Computed values

According to r2SCAN+rVV10, C16H16CuN2S4 (P21/c) has a Cu magnetic moment of 0.41 μ_B.
At the r2SCAN+U+rVV10 level, CuMnCl6 (C2/m) shows a Cu magnetic moment of -0.58 μ_B and a Mn magnetic moment of 3.15 μ_B.
According to r²SCAN, La5CuPb3 (P63/mcm) has a Cu magnetic moment of 0.05 μ_B and a Pb magnetic moment of -0.05 μ_B.
According to r2SCAN+U, rhombohedral In2CeCsCl6 (R3) has a Ce magnetic moment of 0.99 μ_B.
At the r2SCAN+U level, triclinic Ca2Cr(PO4)2·2H2O (P-1) shows a Cr magnetic moment of 3.13 μ_B.
At the r²SCAN level, TaMn12 (Fmm2) shows a Ta magnetic moment of -0.20 μ_B.
At the r2SCAN+U+rVV10 level, PbVI4 (C2/m) shows a V magnetic moment of 2.72 μ_B.
According to r2SCAN+U, trigonal Ti2OF5 (P3221) has a Ti magnetic moment of 0.38 μ_B and an O magnetic moment of -0.12 μ_B.
At the r2SCAN+rVV10 level, orthorhombic PuLiRbS3 (Cmcm) shows a Pu magnetic moment of 4.01 μ_B.
According to r²SCAN, monoclinic RuCo5 (Cm) has a Ru magnetic moment of 0.52 μ_B.
According to r2SCAN+rVV10, rhombohedral UCsSe2 (R-3m) has a U magnetic moment of 2.65 μ_B and a Se magnetic moment of -0.04 μ_B.
At the r²SCAN level, tetragonal RuMn4V5 (P4/mmm) shows a Ru magnetic moment of 0.52 μ_B.
According to r2SCAN+rVV10, monoclinic Pu2URb3S6 (C2/m) has a U magnetic moment of 2.42 μ_B and a Pu magnetic moment of 4.84 μ_B.
At the r²SCAN level, monoclinic AlCoLa4 (P21/m) shows an Al magnetic moment of -0.04 μ_B.
At the r²SCAN level, trigonal PuMnRbO6 (P312) shows a Mn magnetic moment of 2.42 μ_B, a Pu magnetic moment of 1.28 μ_B and an O magnetic moment of -0.05 μ_B.
At the r2SCAN+U level, rhombohedral MoCaF6 (R-3) shows a Mo magnetic moment of 1.13 μ_B.